Simulation summary

Calculations on the Se recoil in Se2 W1 (2H, bonded to 3 W, 150 atoms at 0 K, r2SCAN+rVV10 lattice, kick [0.8 -1 0.2 -0.14], 60° off bond, 1.5 Å impact parameter with the Se atom 3.0 Å ahead) with r2SCAN molecular dynamics (remark: not checked against measurements; may be off, as a trajectory didn't conserve energy well; from the kinematics of one head-on collision with a free atom) yield a threshold Xe ion energy for any lasting displacement damage of 16.0 eV and a knock-on threshold Eth (incident electron energy, any stable defect) of 391 keV.
With r2SCAN molecular dynamics, we obtain for the Sb recoil in Ga1 Sb1 (F-43m, No. 216) (144-atom simulation box at 0 K, 4 bonded Ga neighbours, impulse along [0.75 0.4 1] at 54° to the direction towards one of them, Sb atom 4.1 Å forward along the recoil axis and 1.4 Å off it) (remark: not checked against measurements; from the kinematics of one head-on collision with a free atom) a threshold Xe ion energy for any lasting displacement damage of 12.5 eV and a knock-on threshold Eth (incident electron energy, any stable defect) of 474 keV.